the reaction Rh(C2H4)2(acac)(g) + 3/2 N2H4(g) → Rh(s) + 2 C2H4(g) + 3 HCN(g) + 2 CO(g) + 5 H2(g), acac: acetylacetonate by CCSD(T) with measured sublimation enthalpies -> reaction enthalpy at 298 K 3.92 eV